First-principles data

r2SCAN+rVV10 predicts that a surface Ru atom (bonded to 9 Ru, and to F of the adsorbate; 1.2 Å below the adsorbate-free surface's top heavy atom) beside adsorbed atomic F on (2×2)-O/Ru(0001) (0.25 ML, hcp hollow) (adsorbate coverage of 0.99 per nm²) has a shortest Ru–Ru bond length of 2.57 angstrom, a longest Ru-Ru bond distance of 2.71 angstrom and a bond length between surface Ru and adsorbate F of 1.92 angstrom.